First-principles data

According to r2SCAN+rVV10, Hf5Al2S12 in P-3m1, no. 164 has a calculated band gap Eg of 0.96 eV. According to HSEsol, HgKCl3 in Pm-3m, no. 221 has a calculated lowest direct bandgap of 2.19 eV, a calculated fundamental gap including spin–orbit effects of 0.31 eV, a ρ of 4.06 g cm⁻³ and a formation energy ΔEcp relative to the most competing phases of 69 meV atom⁻¹. According to r2SCAN+rVV10, O3-CrKS2 has a ρ of 3.20 g cm⁻³, a formation energy ΔEcp relative to the most competing phases of -67 meV atom⁻¹ and an energy of cohesion of 3.99 eV per atom. According to HSEsol, CdTl4F6 in I4/mmm, no. 139 has a calculated band gap Eg of 3.68 eV. According to HSE06, AlLiS2 in Pmc2_1, no. 26 has a calculated band gap Eg of 4.39 eV. At the PBEsol+DMFT at 600 K with a fixed double counting, paramagnetic level, Mn4Rh5As in P4/m (double counting: fixed, kelvin: 600) shows a paramagnetic DMFT band gap of 0.0 eV, a largest long-lived local moment of the paramagnet along a single axis from dynamical mean-field theory of 3.9 μB and a largest DMFT instantaneous on-site magnetic moment (z component) of 4.04 μB. At the an optimally tuned hybrid (PBE-based) level, YNaCs2I6 in Fm-3m, no. 225 shows a tuned SR EXX fraction of 49.7 % and a quadratic spread of the Wannier function used to tune the functional of 2.51 Å². According to PBE0, HfBeF6 in Fm-3m, no. 225 has a calculated lowest direct bandgap of 10.47 eV, a ρ of 4.75 g cm⁻³ and a formation energy ΔEcp relative to the most competing phases of 114 meV atom⁻¹. According to PBEsol+DMFT at 300 K, paramagnetic, O'3-NiNaO2 (double counting: following, kelvin: 300) has a largest long-lived local moment of the paramagnet along a single axis from dynamical mean-field theory of 1.0 μB and a largest DMFT instantaneous on-site magnetic moment (z component) of 1.34 μB. At the PBE level, AlLi7 in Im-3m, no. 229 shows a ΔEf of -0.04 eV per atom. According to PBE, GaCsS2 in Fddd, no. 70 has a ΔEf of -1.07 eV per atom. According to r²SCAN, NpH3 in P6_3/mmc, no. 194 has a ρ of 9.66 g cm⁻³, a formation energy ΔEcp relative to the most competing phases of 74 meV atom⁻¹ and an energy of cohesion of 3.40 eV per atom. In experiments on NpH3 (P-3c1), the density is 9.64 g/cm³ (298 K). According to r2SCAN+U, WFeMg2O6 in R32, no. 155 has a ΔEf of -2.35 eV per atom. According to r²SCAN, Cr2MnTeS3 in Cm, no. 8 has a volume of 19.6 Å³/atom. At the r2SCAN+U fit to orders level, RbPdCrF6 in F-43m shows a magnon bandwidth from energy mapping of 112 meV, a Curie–Weiss temperature ΘCW from exchange parameters fitted to magnetic orderings of 206 K and a magnon stiffness by total-energy mapping analysis of 90 meV Å². At the r²SCAN level, CsCrCl3 in C2/c shows a magnetic moment per atom of 0.00 μB/atom. At the r²SCAN level, Ni5Ga6 in P4/mmm shows a modulus of elasticity in shear of 56.6 GPa and a Young's modulus (Y) of 152 GPa. According to PBE, Ce2Ti3Si4 in P21/c has a volume of 18.3 Å³/atom. At the PBE level, Pr2Cs3Te5 in Pmm2, no. 25 (remark: 4f levels left out) shows a calculated band gap Eg of 0.47 eV. At the PBE level, AuPtCr in P4mm, no. 99 shows a maximum atomic magnetic moment μ_max of 3.03 μB, a magnetisation μ0M of 0.00 T, an absolute value of the spin polarization at EF of 0.0 % and an energy of the lowest non-ferromagnetic order relative to the ferromagnetic state of -425 meV per magnetic atom. According to HSE06, Fe2EuLaO6 in Pmn2_1, no. 31 has a calculated lowest direct bandgap of 2.45 eV and a ρ of 6.99 g cm⁻³. According to r2SCAN+rVV10, KTlC2O6 in R-3, no. 148 has a volume of 13.6 Å³/atom. At the r²SCAN level, RhK2F4 in I4/mmm, no. 139 (remark: the magnetic order is undecided) shows a magnetic moment per atom of 0.00 μB/atom. According to r2SCAN+rVV10, thenardite-type Cd2SiO4 has a magnetic moment per atom of 0.00 μB/atom.